Computed values

Formula & Case & Theory & Remark & Lower limit on log10 of the uptake rate on the bare Si surface normalized to that on Si$_{2}$N$_{2}$O at 600 °C & Upper limit of log10 selectivity (ratio of uptake rates) for bare Si over Si$_{2}$N$_{2}$O at 600 °C \\
\hline
bare Si(100), with buckled dimers (p(2×2)) versus amorphous Si2N2O with 1.7 NH2, 3.4 OH and 3.4 NH per nm² & initial uptake of Ge2H6 with no inhibitor, partial pressure of the precursor: 10 Pa & transition-state theory on optB88-vdW//r2SCAN+rVV10 (no better than guessing on published processes) & r2SCAN+rVV10 missed its lab check on sticking probabilities; first steps on ideal surfaces, not a film's selectivity; one patch of a glass that a learned potential made; the limits are for a further step that takes 1 s or no time; the slab has a lower form; this approach missed its lab check on selectivity; uptake on Si2N2O is rough & 8.6 & 10.5 \\